Computed values

crystal, system, functional, remark, average bond length around Cl [Å], shortest bond length around Cl [Å], longest bond length around Cl [Å], off-centre displacement of chlorine [Å], average distance from the original host atom to its nearest neighbors before substitution [Å]
rutile GeO₂ (P42/mnm) doped with Cl on 1.04% of the O sites (7.5×10²⁰ cm⁻³), "periodic array of neutral dopants, at the undoped r2SCAN lattice, site symmetry mm2", r2SCAN, not checked against measurements, 2.184, 2.176, 2.188, 0.09, 1.888